Task: estimate the r²SCAN result for ScTi2Rh3 in P4/mmm.
Answer: occupation n_3d per Sc atom 1.8, band center ε_3d − EF of occupied Sc states -2.52 eV, occupation n_3d per Ti atom 2.7, band center ε_3d − EF of occupied Ti states -2.93 eV, occupation n_4d per Rh atom 8.3 and band center ε_4d − EF of occupied Rh states -3.39 eV

Q: What does r²SCAN give for Ca2PdF6 in P42/mnm?
A: The occupation n_4d per Pd atom is 8.3, the occupied Pd 4d band center relative to the valence band maximum is -1.37 eV, the occupation n_2p per F atom is 5.8 and the occupied F 2p band center relative to the valence band maximum is -3.26 eV.

Task: estimate the r²SCAN result for La4RhPt3 in Pmm2.
Answer: occupation n_5d per Pt atom 8.9 and band center ε_5d − EF of occupied Pt states -3.43 eV

Q: What does r²SCAN+rVV10 give for CsRb5H6 in C2/m?
A: The occupation n_5p per Cs atom is 6.0, the occupied Cs 5p band center relative to the valence band maximum is -8.18 eV, the occupation n_4p per Rb atom is 6.0, the occupied Rb 4p band center relative to the valence band maximum is -10.59 eV, the occupation n_1s per H atom is 1.6 and the occupied H 1s band center relative to the valence band maximum is -0.53 eV.

Q: What does r²SCAN give for La3Y3Au4 in Amm2?
A: The occupation n_5d per Au atom is 9.5 and the band center ε_5d − EF of occupied Au states is -5.03 eV.

Task: estimate the r²SCAN result for Mg6Ir2Cu in P-3m1.
Answer: occupation n_5d per Ir atom 8.8, band center ε_5d − EF of occupied Ir states -2.36 eV, occupation n_3d per Cu atom 9.9 and band center ε_3d − EF of occupied Cu states -3.34 eV

Task: estimate the r²SCAN result for Zr2Pd2Bi in P4/mbm.
Answer: occupation n_6p per Bi atom 3.5 and band center ε_6p − EF of occupied Bi states -3.75 eV

Q: What does r²SCAN give for Ca2Au2Zn3 in C2/m?
A: The occupation n_5d per Au atom is 9.8, the band center ε_5d − EF of occupied Au states is -5.02 eV, the occupation n_3d per Zn atom is 10 and the band center ε_3d − EF of occupied Zn states is -7.50 eV.

Task: estimate the r²SCAN result for La2Nb2Ge2N in I4/mmm.
Answer: occupation n_4s per Ge atom 1.3, band center ε_4s − EF of occupied Ge states -8.54 eV, occupation n_4p per Ge atom 2.9, band center ε_4p − EF of occupied Ge states -2.36 eV, occupation n_2p per N atom 4.0 and band center ε_2p − EF of occupied N states -5.02 eV

Task: estimate the r²SCAN+U result for LiTiO2 in Fddd.
Answer: occupation n_3d per Ti atom 2.2, occupied Ti 3d band center relative to the valence band maximum -3.85 eV, occupation n_2p per O atom 5.1 and occupied O 2p band center relative to the valence band maximum -5.30 eV

Q: What does r²SCAN+rVV10 give for PbAs2I8 in P-1?
A: The occupation n_5p per I atom is 5.1 and the occupied I 5p band center relative to the valence band maximum is -1.76 eV.

Task: estimate the r²SCAN+rVV10 result for MgInBi2 in P4/mmm.
Answer: occupation n_5s per In atom 1.6, band center ε_5s − EF of occupied In states -4.32 eV, occupation n_5p per In atom 1.4, occupation n_6s per Bi atom 1.9, band center ε_6s − EF of occupied Bi states -11.01 eV and occupation n_6p per Bi atom 3.6

Q: What does r²SCAN give for Hf2ZrNiPd3As4 in Pm?
A: The occupation n_4d per Pd atom is 9.2, the band center ε_4d − EF of occupied Pd states is -3.91 eV, the occupation n_4s per As atom is 1.5, the band center ε_4s − EF of occupied As states is -12.17 eV, the occupation n_4p per As atom is 3.7 and the band center ε_4p − EF of occupied As states is -4.28 eV.

Q: What does r²SCAN+rVV10 give for Sr5In2Bi6 in Pbam?
A: The occupation n_5s per In atom is 1.2, the band center ε_5s − EF of occupied In states is -5.86 eV, the occupation n_5p per In atom is 2.0, the occupation n_6s per Bi atom is 1.8, the band center ε_6s − EF of occupied Bi states is -10.69 eV and the occupation n_6p per Bi atom is 4.2.

Task: estimate the r²SCAN result for Zr6RhBi in Pm-3.
Answer: occupation n_6p per Bi atom 3.5 and band center ε_6p − EF of occupied Bi states -3.82 eV

Q: What does r²SCAN+U give for brannerite PuTi2O6?
A: The occupation n_2p per O atom is 4.8 and the occupied O 2p band center relative to the valence band maximum is -3.07 eV.